Calculated properties

formula  system  theory  remark  result
CoH(PF$_{3}$)$_{4}$ adsorbate on Si-terminated CoSi$_{2}$(111) bearing 8.1 H atoms nm⁻²  in-plane cell area 1.49 nm²  r²SCAN+rVV10//rev-vdW-DF2  the same calculation in rev-vdW-DF2 missed its lab check on clean surfaces; the layer has a lower arrangement that the search missed  adsorption energy (negative values indicate binding) -0.73 eV; adsorption energy penalty vs. the clean surface (positive = weaker binding) -0.12 eV
InMe3 adsorbed on chlorinated α-Al2O3(0001), with 5.1 terminal Cl and 5.1 bridging OH per nm²  molecularly adsorbed at 0.73 per nm²  ωB97M-V//r²SCAN+rVV10  not checked against measurements; at best metastable, as a reacted form is lower in r2SCAN+rVV10  E$_{ads}$ (negative for stable adsorption) -0.52 eV
Cl adsorbed at the Ni termination of δ-Ni$_{2}$Si(100) (b < a < c axis convention) in the presence of 9.6 pre-adsorbed O per nm²  in-plane cell area 1.05 nm²  r²SCAN+rVV10//rev-vdW-DF2  the same calculation in rev-vdW-DF2 missed its lab check on clean surfaces; the surface itself rearranges; may include the slab's own magnetism; the layer rearranges into a lower form than its reference; may include a further rebuilding of the surface  adsorption energy (negative values indicate binding) -4.25 eV; adsorption energy penalty vs. the clean surface (positive = weaker binding) -0.57 eV
Ti(OiPr)4 adsorbed on Si0.5Ge0.5(100)-(2×1), with one Cl on each dimer atom  molecularly adsorbed at 0.41 per nm²  HSE06-D3//r²SCAN+rVV10  not checked against measurements; one random arrangement of the alloy; at best metastable, as a reacted form is lower in r2SCAN+rVV10  E$_{ads}$ (negative for stable adsorption) -0.80 eV
AlHF$_{2}$ on Al-terminated Ni$_{2}$Al$_{3}$(10$\bar{1}$1)  -  r²SCAN+rVV10//rev-vdW-DF2  the same calculation in rev-vdW-DF2 missed its lab check  adsorption energy (negative values indicate binding) -2.60 eV; formation energy E$_{f}$ with respect to solid aluminum and gaseous HF and H$_{2}$ -4.77 eV
adsorbed (CH3)2NNH2 on Rh(111) with preadsorbed PF3 at 3.0 per nm²  1.01 nm² cell  optB88-vdW//rev-vdW-DF2  the same calculation in rev-vdW-DF2 missed its lab check on clean surfaces  adsorption energy (negative values indicate binding) -2.12 eV; adsorption energy penalty vs. the clean surface (positive = weaker binding) -0.40 eV
Ru(cymene)(tmm) adsorbed on Ru(0001) precovered with 5.0 O per nm²  1.59 nm² cell, cymene: p-cymene, tmm: trimethylenemethane  optB88-vdW//rev-vdW-DF2  the same calculation in rev-vdW-DF2 missed its lab check on clean surfaces  adsorption energy (negative values indicate binding) -1.64 eV; adsorption energy penalty vs. the clean surface (positive = weaker binding) 0.10 eV
MoCl$_{5}$ adsorbate on a clean GaN(10$\bar{1}$0) substrate  molecularly adsorbed at 1.01 per nm²  HSE06-D3//r²SCAN+rVV10  not checked against measurements; partly dissociated, with a bond stretched by over 18%; at best metastable, as a reacted form is lower in r2SCAN+rVV10  E$_{ads}$ (negative for stable adsorption) -5.09 eV
SiCl$_{4}$ on Co/Si-terminated CoSi(100) with preadsorbed acac (2.6 nm⁻²)  1.56 nm² cell, acac: acetylacetonate  RPBE//rev-vdW-DF2  the same calculation in rev-vdW-DF2 missed its lab check on clean surfaces  adsorption energy (negative values indicate binding) 0.18 eV
Ru(CO)$_{4}$ adsorbate on Al-terminated RuAl(100) bearing 13.0 H atoms nm⁻²  in-plane cell area 1.07 nm²  RPBE//rev-vdW-DF2  the same calculation in rev-vdW-DF2 missed its lab check on clean surfaces; the layer rearranges into a higher form than its reference, and a lower one may exist; it may split as it lands  adsorption energy (negative values indicate binding) -1.38 eV; adsorption energy penalty vs. the clean surface (positive = weaker binding) 0.59 eV
dicobalt hexacarbonyl tert-butylacetylene adsorbed on bare hexagonal La2O3(0001)  molecularly adsorbed at 0.83 per nm²  RPBE-D3//r²SCAN+rVV10  not checked against measurements  E$_{ads}$ (negative for stable adsorption) -0.78 eV
InMe3 adsorbed on hydroxylated MgO(111), with 13.1 bridging OH per nm²  molecularly adsorbed at 1.09 per nm²  HSE06-D3//r²SCAN+rVV10  not checked against measurements  E$_{ads}$ (negative for stable adsorption) -1.34 eV
MoCp(CO)2(NO) adsorbed on Mo(110) precovered with 6.8 O per nm²  in-plane cell area 1.75 nm²  rev-vdW-DF2  this method missed its lab check on clean surfaces; an adsorbed state may be short-lived  adsorption energy (negative values indicate binding) -5.41 eV
MoF6 adsorbed on bare Pd(111)  coverage 0.95 per nm², intact  vdW-DF2  the same calculation in r2SCAN+rVV10 missed its lab check  E$_{ads}$ (negative for stable adsorption) -0.84 eV
SiH3CH3 adsorbed on Si-terminated NbSi2(10-12) precovered with 16.3 F per nm²  1.53 nm² cell  RPBE//rev-vdW-DF2  the same calculation in rev-vdW-DF2 missed its lab check on clean surfaces; the surface itself rearranges; it may split as it lands; the layer has a lower arrangement that the search missed; may include a further rebuilding of the surface  adsorption energy (negative values indicate binding) 0.19 eV
Pt(111) with adsorbed Al(CH$_{3}$)F$_{2}$  -  RPBE//rev-vdW-DF2  the same calculation in rev-vdW-DF2 missed its lab check; a bond is so stretched that an adsorbate may be little more than its pieces  adsorption energy (negative values indicate binding) -0.85 eV; energy of formation from Al(s), CH$_{4}$(g), HF(g) and H$_{2}$(g) -2.73 eV